DFT results

1. rhombohedral Y2NbBe4S in #166: DFT (r2SCAN) bulk modulus B 105 GPa
2. MgNi2Sn in Fm-3m: DFT (r2SCAN) bulk modulus B 130 GPa
3. monoclinic GdLu3S6 in #11: r²SCAN+rVV10 bulk modulus B 83 GPa
4. Ruddlesden-Popper Ba2ZrO4 in #139: DFT (r2SCAN) bulk modulus B 117 GPa
5. orthorhombic VRhGe in #62: DFT (r2SCAN) bulk modulus B 168 GPa
6. monoclinic FeSbSe in #14: DFT (r2SCAN) bulk modulus B 118 GPa
7. RbPbVO4 in P63: DFT (r2SCAN) bulk modulus B 29 GPa
8. trigonal EuBe2As2 in #164: DFT (r2SCAN) bulk modulus B 73 GPa
9. cubic HoPt3 in #221: DFT (PBE) bulk modulus B 176 GPa
10. rhombohedral Ho2Ir7 in #166: DFT (PBE) bulk modulus B 222 GPa
11. cubic Ta6SnSb in #200: DFT (PBE) bulk modulus B 184 GPa
12. orthorhombic HgPt3O4 in #65: DFT (r2SCAN) bulk modulus B 170 GPa